Q: What does r²SCAN+rVV10 give for ZrSiTe in P4/nmm?
A: The volume-normalized absorption cross section of a small nanosphere in water (400–700 nm) is 10 μm²/μm³ and the volume-normalized absorption cross section of a small nanosphere in water (700–1350 nm) is 8.0 μm²/μm³.

Task: estimate the r2SCAN meta-GGA result for Co4GaAl3 in Pmmm, no. 47.
Answer: volume-normalized absorption cross section of a small nanosphere in water (400–700 nm) 18 μm²/μm³ and volume-normalized absorption cross section of a small nanosphere in water (700–1350 nm) 6.0 μm²/μm³